Calculated properties

HISS gives MgCd3O4 (space group P-43m) a volume of 14.8 Å³/atom.